First-principles data

[HSE06+D3] LiH3O2 (C2/m): mh* (harmonic average over directions) = 3.224 m_0
[mBEEF] RaFAt (P4/nmm): mh* (harmonic average over directions) = 0.880 m_0
[vdW-DF3-opt2] GaAl3SbPAs2 (Amm2): mh* (harmonic average over directions) = 0.161 m_0
[DFT (PBEsol)] K6Na6BiSb3 (Cm) (remark: doubtful: the gap is so narrow that the bands may be inverted): mh* (harmonic average over directions) = 0.309 m_0